According to r2SCAN+rVV10, the orthorhombic Rb2S3 (110)/cubic CeO2 (111) interface has a work of interfacial separation of 0.40 J/m^2, a shortest distance across the interface of 2.63 Å and an interfacial dipole of -0.90 eV.

At the HSE06 level, F-43m ZnTe(110) on I-42d AgAlTe2(110) (remark: not checked against measurements) shows a valence-band edge of ZnTe above that of AgAlTe2 of -0.01 eV and a conduction-band edge of ZnTe above that of AgAlTe2 of 0.06 eV.

According to r²SCAN, interfacial La_Si in the abrupt model of SiO2 on Si(110) (sheet concentration of 1.59×10¹⁴ atoms/cm²) (remark: includes band bending; an idealized interface; this method failed its lab check) has an upward shift of the SiO2 band edges relative to silicon caused by the dopant of -0.67 eV.

At the r2SCAN+rVV10 with HSE06 band edges level, tetragonal TaMoN (001)/tetragonal Ba3In2O6 (001) (remark: this method failed a lab check: a barrier's change between two metals on one substrate) shows a Schottky barrier Φn of -0.59 eV and a Schottky barrier Φp of 2.71 eV.

At the r2SCAN+rVV10 level, the ε-Ni3N (0001)/trigonal Ag2BaS2 (0001) interface shows a shortest distance across the interface of 2.35 Å and an interfacial dipole of 1.61 eV.

At the r²SCAN level, the largely disordered Ir3Pb/a-Al2O3 interface (remark: a learned potential made the glass) shows a metal work function after separation from the dielectric of 4.282 eV and an unrelaxed interfacial separation energy per unit area of 0.874 J/m^2.

According to HSE06 with spin–orbit coupling, the GaSb/Hg0.1875Zn0.8125Te heterojunction, pseudomorphic on GaSb(110) (remark: this method failed a lab check: barrier for electrons) has a conduction-band edge of Hg0.1875Zn0.8125Te above that of GaSb of 0.319 eV.

According to r2SCAN+rVV10 with HSE06 band edges, Rh (111) deposited on Li3PO4 (010) has a Schottky barrier Φn of 4.46 eV.

At the r2SCAN+rVV10 with HSE06 band edges level, P4/nmm ZrS(001) on P-3m1 La2O2S(01-11) (remark: this method failed a lab check: a barrier's change between two metals on one substrate) shows a Schottky barrier Φn of 1.41 eV and a Schottky barrier Φp of 2.68 eV.

At the r2SCAN with hybrid band edges level, an a-NbYO4/4H-SiC stack (remark: a learned potential made the glass) shows a valence band discontinuity (hole barrier) of 2.583 eV.

At the r²SCAN level, the Mo3Ir/a-Al2O3 interface (remark: a learned potential made the glass) shows a metal work function after separation from the dielectric of 4.070 eV and an unrelaxed interfacial separation energy per unit area of 2.336 J/m^2.

According to r²SCAN, crystalline Al on amorphous ZrO2 with 2 O/nm² between them (remark: a learned potential made the glass) has a metal work function after separation from the dielectric of 4.470 eV and an unrelaxed interfacial separation energy per unit area of 3.003 J/m^2.

According to r²SCAN, a film of LaSi2 on ZnSe (001) has an interface energy E_int of -0.76 J/m^2.

At the r2SCAN+rVV10 level, the cubic SrF2 (110)/α-Ta (110) interface (remark: an idealized interface; this method failed its lab check) shows an inverse interface capacitance (electronic and ionic response) of -2.0 m²/F and a ΔEOT in the static (relaxed-ion) limit of -0.7 Å.

According to r2SCAN+rVV10, the rhombohedral CaPtF6 (01-12)/tetragonal SrO2 (001) interface has a work of interfacial separation of 0.30 J/m^2, a shortest distance across the interface of 2.56 Å and an interfacial dipole of 0.53 eV.

According to HSE06, In-doped NiGe(212)/Ge(001) interface (In on Ge site) (sheet concentration of 1.55×10¹⁴ atoms/cm²) (remark: the contact is strongly strained; an idealized interface; the same calculation in r2SCAN failed its lab check) has an energy of the substitutional solute deep inside the Ge region, relative to the primary interface site of 1.07 eV, a dopant energy on the Ge lattice site in the third Ge atomic layer from the interface, relative to the primary interface site of 0.44 eV, a relative energy E_rel on a lattice site in the 1st atomic plane of Ge (main interface site taken as zero) of 0.06 eV, an E(Ge site, NiGe atomic layer 3) − E(main interface site) of 0.00 eV and an E(Ge site, bulk NiGe) − E(main interface site) of 0.47 eV.

According to r²SCAN, a film of GdSi on AlGaSb2 (001) has an interface energy E_int of 0.14 J/m^2.

According to r2SCAN+rVV10, P-3m1 SrMg2Sb2(0001) on P42/mnm SnO2(100) has a work of interfacial separation of 1.10 J/m^2, a shortest distance across the interface of 1.95 Å and an interfacial dipole of -2.03 eV.

According to r2SCAN+rVV10 with HSE06 band edges, P63/mmc BN(0001) on R3m GeTe(11-20) has a valence-band edge of BN above that of GeTe of -2.29 eV and a conduction-band edge of BN above that of GeTe of 2.52 eV.

According to r2SCAN+rVV10, the B2 SmRh (110)/tetragonal SrHCl (001) interface has a shortest distance across the interface of 2.75 Å and an interfacial dipole of 0.63 eV.

At the HSE06 with spin–orbit coupling level, the Al0.375Ga0.625N/In0.25Ga0.75N heterojunction, pseudomorphic on ZnO(0001) shows a conduction-band edge of In0.25Ga0.75N above that of Al0.375Ga0.625N of -0.984 eV, a calculated band gap of Al0.375Ga0.625N of 3.634 eV and a calculated band gap of In0.25Ga0.75N of 2.291 eV.

At the r²SCAN level, TiAl3 on Si(001) shows an interface energy E_int of 0.89 J/m^2.

At the r2SCAN+rVV10 with HSE06 band edges level, Pn-3m Ag2O(100) on P4/nmm SrHBr(001) shows a valence-band edge of Ag2O above that of SrHBr of 1.44 eV and a conduction-band edge of Ag2O above that of SrHBr of -2.31 eV.

At the r2SCAN+rVV10 level, the orthorhombic RuB2 (110)/ε-Cu15Si4 (110) interface shows a work of interfacial separation of 3.23 J/m^2, a shortest distance across the interface of 2.05 Å and a contact potential difference of 0.99 eV.